Computed values

Calculations on La8PTi (space group C2, monoclinic) with DFT (r2SCAN) yield a maximum on-site magnetic moment of 1.79 μB, a saturation magnetic polarisation Js of 0.00 T and a magnitude of the spin polarisation of the Fermi-level density of states of 0.0 %.

With r2SCAN+U+rVV10, we obtain for KVMoCl6 (space group P1) a maximum on-site magnetic moment of 2.50 μB and a saturation magnetic polarisation Js of 0.28 T.